Simulation summary

r²SCAN+rVV10 run on a shorted capacitor of tetragonal (P4mm) PbTiO3 (001) between Al(001) electrodes, 16 cation planes thick, ending in TiO2 below and PbO above, fcc Al strained to fit the film, abrupt single-domain model, polarized away from the top interface, planes counted from the interface that the polarization points away from (remark: not checked against measurements; an electrode reconstructed) finished: polar cation–anion off-centring along the film normal in cation layer 1 = 0.49 angstrom, polar cation–anion off-centring along the film normal in cation layer 2 = 0.26 angstrom, polar cation–anion off-centring along the film normal in cation layer 3 = 0.34 angstrom, polar cation–anion off-centring along the film normal in cation layer 4 = 0.27 angstrom, polar cation–anion off-centring along the film normal in cation layer 5 = 0.35 angstrom, polar cation–anion off-centring along the film normal in cation layer 6 = 0.27 angstrom
ωB97X-D3(BJ) run on saddle point for the gas-phase Pt(CH₂CHCH₂)₂ + SiCl(CH₃)₃ → Pt(CH₂CHCH₂)Cl + Si(CH₂CHCH₂)(CH₃)₃ ligand-exchange reaction, singlet path, step 2 of 2 finished: absolute frequency of the imaginary mode = 138 1/cm, r_Pt–Si (extra reactant–reactant bond) = 2.69 angstrom, Pt-Si MBO (additional reactant–reactant bond) = 0.24, Hirshfeld charge of the first reactant fragment = 0.33 e
RPBE at r²SCAN's lattice run on wurtzite zinc(II) oxide [P6₃mc], N–Ga complex (N_O–Ga_Zn), charge 0, Cs symmetry finished: N-Ga bond distance at the defect site = 1.846 angstrom
HSE06 run on Cl on O's site in amorphous In-Ga-Zn oxide (In:Ga:Zn = 10:1:1), at an O site originally bonded to In at 2.01 Å, In at 2.12 Å, In at 2.14 Å (remark: a learned potential made the glass; not checked against measurements; one site in one model; one of its charges may have a lower form; includes a lasting rearrangement of the glass) finished: (+/−) thermodynamic transition level below the conduction band edge = -0.96 eV
LAK with a full core hole on r²SCAN geometries run on amorphous InGaZnO4 (cooled at 270 K/ps), O atom (of a hydroxyl; neighbours In at 2.15 Å (which has 5 O), In at 2.19 Å (6 O); H at 0.972 Å; 0.97 Å from the defect) at interstitial H (charge +1; as a hydroxyl; nearest metals Zn at 2.6 Å, In at 2.6 Å, In at 2.7 Å, Ga at 3.4 Å and Ga at 3.4 Å), 1 eV broadening, energy scale calibrated to ZnO's measured peak (remark: such values missed their lab check; a learned potential made the glass) finished: oxygen K-edge photoabsorption onset (defined by σ reaching 0.25 Mb) = 533.44 eV, centroid energy of the O K-edge absorption spectrum between 528 and 548 eV = 538.88 eV, E_peak (O K-edge XAS, peak 1 of 3) = 535.3 eV, hν at the 2nd of 3 O K-edge absorption maxima = 537.8 eV, E_peak (O K-edge absorption, peak 3 of 3) = 540.8 eV
rev-vdW-DF2 run on reaction Ti(N(CH3)2)2Cl2* → Ti(N(CH3)2)2Cl* + Cl* on Si-terminated C49-TiSi2(021) (axes a < c < b) (remark: this method puts whole depositions too far uphill) finished: energy change of the surface reaction, each species adsorbed on its own = -0.40 eV
r²SCAN+rVV10 run on Re_In in free-standing monolayer InSe (remark: such values missed their lab check) finished: (0/−) thermodynamic transition level above the valence band edge = 1.99 eV, (0/−) thermodynamic transition level below the conduction band edge = 0.08 eV, Fermi-level position of the 0/-1 charge-state transition, with the vacuum level as zero = -4.28 eV
r2SCAN run on Cu [Fm-3m], Rh-N pair (Rh on Cu's site and interstitial N), 108-site supercell, 1.93 Å apart, sharing 4 host neighbours, N beside 5 Cu finished: shortest N-Cu interatomic distance = 1.91 angstrom